Relaxed structures from a DFT study of B on C's site next to B on C's site in SiC (P63mc); 4H polytype, on the C site with 4 Si at 1.89 Å

They can include metastable forms, forms that only their symmetry keeps from distorting, and reference structures, such as a clean host or a free molecule. Many lattices were held, and may come from another functional. Learned potentials proposed many of the starting structures, and made any amorphous part.

A supercell with the defect (2 B, 78 C and 80 Si atoms), relaxed in r2SCAN:
160
Lattice="-6.1558 10.6622 0 7.6948 -2.6655 -10.0772 -12.3116 -5.3311 0" pbc="T T T"
Si -0.003 -5.339 -10.072
Si 1.533 -2.67 -10.075
Si -3.076 -0.006 -10.076
Si -4.609 2.664 -10.075
B -3.092 -5.488 -8.23
C -6.233 -5.291 -8.185
C -7.713 -2.653 -8.191
C -4.639 -2.672 -8.189
C -1.563 -2.717 -8.188
C 1.524 -2.669 -8.187
C 4.592 -2.639 -8.193
C -9.213 -0.008 -8.19
C -6.14 -0.018 -8.188
C -3.074 -0.009 -8.189
C -0.018 -0.012 -8.19
C 3.043 0.012 -8.191
C -7.608 2.616 -8.19
C -4.583 2.659 -8.188
C -1.523 2.681 -8.192
C 1.529 2.68 -8.191
B -10.654 2.752 -8.234
C -6.121 5.315 -8.183
C -3.061 5.34 -8.191
C 0.028 5.381 -8.196
Si -0.006 -3.579 -7.552
Si -7.69 -0.887 -7.557
Si -4.615 -0.895 -7.556
Si -1.554 -0.91 -7.558
Si 1.519 -0.892 -7.561
Si 4.566 -0.867 -7.553
Si -6.106 1.753 -7.556
Si -3.058 1.778 -7.56
Si -0.002 1.779 -7.563
Si 3.062 1.789 -7.561
Si -4.591 4.436 -7.556
Si -1.524 4.468 -7.56
Si 1.551 4.466 -7.559
Si -3.089 7.114 -7.559
Si -3.14 -3.567 -7.519
Si -6.194 -3.527 -7.548
Si -9.154 1.769 -7.53
Si -7.634 4.381 -7.527
Si -0.033 7.174 -7.528
Si -4.776 -6.124 -7.427
C -7.705 -6.213 -5.662
C -9.24 -3.549 -5.669
C -6.168 -3.549 -5.654
C -10.77 -0.875 -5.668
C -7.694 -0.886 -5.661
C -4.618 -0.897 -5.663
C -1.546 -0.899 -5.671
C 1.531 -0.89 -5.67
C -6.14 1.769 -5.658
C -3.072 1.774 -5.669
C -0.002 1.779 -5.674
C -4.607 4.44 -5.66
C -1.533 4.452 -5.671
C -6.16 7.099 -5.66
C -3.078 7.112 -5.666
C -3.09 -3.556 -5.642
C -12.32 1.791 -5.648
C -9.21 1.777 -5.63
C -7.676 4.423 -5.627
C -10.812 4.467 -5.586
Si -0.008 -0.001 -5.055
Si -1.538 2.67 -5.052
Si 1.536 2.675 -5.052
Si -6.186 -5.314 -4.994
Si -7.704 -2.66 -5.036
Si -4.626 -2.667 -5.024
Si -1.54 -2.672 -5.039
Si -12.307 0.008 -5.041
Si -9.227 0.005 -5.03
Si -6.153 -0.004 -5.034
Si -3.08 -0.005 -5.045
Si 3.07 0.003 -5.049
Si -13.858 2.676 -5.029
Si -10.763 2.662 -5.026
Si -7.675 2.655 -5.013
Si -4.608 2.662 -5.037
Si -9.223 5.323 -5.023
Si -6.147 5.323 -5.026
Si -3.073 5.335 -5.039
Si -4.62 7.996 -5.044
C -9.225 -5.336 -3.173
C -10.775 -2.661 -3.172
C -7.696 -2.668 -3.152
C -12.31 0.005 -3.158
C -3.084 -0.002 -3.161
C -0.007 -0.001 -3.175
C -1.545 2.671 -3.172
C -3.076 5.334 -3.152
C -7.697 7.994 -3.156
C -4.613 7.996 -3.161
C -4.62 -2.667 -3.142
C -9.234 -0.002 -3.146
C -6.158 -0.004 -3.145
C -13.85 2.668 -3.146
C -10.77 2.664 -3.139
C -7.688 2.659 -3.129
C -4.616 2.665 -3.148
C -12.322 5.337 -3.122
C -9.23 5.328 -3.138
C -6.15 5.332 -3.14
Si -10.762 -4.451 -2.571
Si -7.702 -4.44 -2.51
Si -12.32 -1.776 -2.542
Si -9.232 -1.779 -2.531
Si -6.159 -1.78 -2.513
Si -3.077 -1.775 -2.523
Si -13.849 0.888 -2.52
Si -10.772 0.884 -2.515
Si -7.696 0.882 -2.509
Si -4.619 0.888 -2.52
Si -1.546 0.896 -2.544
Si -15.389 3.555 -2.523
Si -12.311 3.553 -2.51
Si -9.229 3.551 -2.509
Si -6.153 3.554 -2.511
Si -3.078 3.556 -2.522
Si -10.771 6.219 -2.51
Si -7.691 6.222 -2.514
Si -4.614 6.223 -2.518
Si -6.154 8.882 -2.541
C -10.742 -4.463 -0.714
C -12.328 -1.778 -0.661
C -1.552 0.902 -0.662
C -6.149 8.881 -0.659
C -9.225 -1.783 -0.649
C -6.156 -1.78 -0.62
C -13.849 0.885 -0.626
C -10.775 0.881 -0.62
C -7.703 0.881 -0.614
C -4.625 0.891 -0.624
C -15.381 3.55 -0.629
C -12.307 3.551 -0.618
C -9.234 3.555 -0.617
C -6.162 3.559 -0.618
C -3.085 3.558 -0.626
C -13.844 6.216 -0.62
C -10.766 6.222 -0.62
C -7.693 6.232 -0.62
C -4.616 6.227 -0.624
C -9.232 8.894 -0.628
Si -10.782 -2.694 -0.082
Si 0.014 0.018 -0.086
Si -12.315 -0.015 -0.008
Si -9.244 -0.022 -0.003
Si -3.077 0.012 -0.012
Si -16.925 2.677 -0.003
Si -13.846 2.66 0
Si -7.7 2.661 0
Si -4.626 2.67 -0.002
Si -1.543 2.667 -0.011
Si -15.382 5.326 -0.004
Si -9.227 5.337 -0.001
Si -6.157 5.34 -0.001
Si -3.082 5.336 -0.003
Si -10.768 8 -0.002
Si -7.684 8.019 -0.012
